Computed values

1. Nb4Al2C in Fd-3m, no. 227: r2SCAN meta-GGA real part of the dielectric function at 633 nm -0.98, dielectric loss factor ε″ at 633 nm wavelength 23
2. ScZnIn2 in Cmcm, no. 63: r2SCAN meta-GGA real part of the dielectric function at 633 nm -8.3, dielectric loss factor ε″ at 633 nm wavelength 31
3. La4Te3S in Cmmm, no. 65: r2SCAN+rVV10 real part of the dielectric function at 633 nm 0.26, dielectric loss factor ε″ at 633 nm wavelength 3.1
4. GeNbTe in P4/nmm: r2SCAN+rVV10 real part of the dielectric function at 633 nm 16, dielectric loss factor ε″ at 633 nm wavelength 11
5. SrScZn4 in P6/mmm, no. 191: r2SCAN meta-GGA real part of the dielectric function at 633 nm -4.6, dielectric loss factor ε″ at 633 nm wavelength 15
6. BaPdGaSn in R3m, no. 160: r2SCAN meta-GGA real part of the dielectric function at 633 nm -1.9, dielectric loss factor ε″ at 633 nm wavelength 13
7. CuGaTe2 in R3m: r2SCAN+rVV10 real part of the dielectric function at 633 nm 8.5, dielectric loss factor ε″ at 633 nm wavelength 4.5
8. TiV3C in Pnma, no. 62: r2SCAN meta-GGA real part of the dielectric function at 633 nm 2.4, dielectric loss factor ε″ at 633 nm wavelength 25
9. Pd2Au3 in Cmcm, no. 63: r2SCAN meta-GGA real part of the dielectric function at 633 nm -6.8, dielectric loss factor ε″ at 633 nm wavelength 19
10. V2InC in P63/mmc: r2SCAN meta-GGA real part of the dielectric function at 633 nm 8.5, dielectric loss factor ε″ at 633 nm wavelength 27
11. CaIrGa4 in Cmcm, no. 63: r2SCAN meta-GGA real part of the dielectric function at 633 nm -9.0, dielectric loss factor ε″ at 633 nm wavelength 20
12. Ba4SrSn3O12 in Im-3m, no. 229: r2SCAN meta-GGA real part of the dielectric function at 633 nm 2.5, dielectric loss factor ε″ at 633 nm wavelength 0.47
13. Sc3PdGaAl2Ge2 in Amm2, no. 38: r2SCAN meta-GGA real part of the dielectric function at 633 nm 8.3, dielectric loss factor ε″ at 633 nm wavelength 22
14. CuIrTe4 in C2/m: r2SCAN+rVV10 real part of the dielectric function at 633 nm -4.9, dielectric loss factor ε″ at 633 nm wavelength 23
15. Ta3Rh4Cu in Pmma: r2SCAN meta-GGA real part of the dielectric function at 633 nm 2.8, dielectric loss factor ε″ at 633 nm wavelength 28
16. Zr2Ga in I4/mcm, no. 140: r2SCAN meta-GGA real part of the dielectric function at 633 nm 1.2, dielectric loss factor ε″ at 633 nm wavelength 16
17. Ni6RhIr in P-6m2, no. 187: r2SCAN meta-GGA real part of the dielectric function at 633 nm -14, dielectric loss factor ε″ at 633 nm wavelength 28
18. SrNiGa3 in Cmcm, no. 63: r2SCAN meta-GGA real part of the dielectric function at 633 nm -6.6, dielectric loss factor ε″ at 633 nm wavelength 17
19. Sc2Co3Ru in P63/mmc: r2SCAN meta-GGA real part of the dielectric function at 633 nm -3.1, dielectric loss factor ε″ at 633 nm wavelength 26
20. InGa3Sn3 in P6_3/m, no. 176: r2SCAN meta-GGA real part of the dielectric function at 633 nm -49, dielectric loss factor ε″ at 633 nm wavelength 21
21. MgGaAl6 in Amm2, no. 38: r2SCAN meta-GGA real part of the dielectric function at 633 nm -54, dielectric loss factor ε″ at 633 nm wavelength 36
22. YIn2Ga in P4/mmm, no. 123: r2SCAN meta-GGA real part of the dielectric function at 633 nm -13, dielectric loss factor ε″ at 633 nm wavelength 29
23. Mg2Zr2C in R-3m, no. 166: r2SCAN meta-GGA real part of the dielectric function at 633 nm -18, dielectric loss factor ε″ at 633 nm wavelength 20
24. Ca5Ag2Ga in I4/mcm, no. 140: r2SCAN meta-GGA real part of the dielectric function at 633 nm -9.9, dielectric loss factor ε″ at 633 nm wavelength 10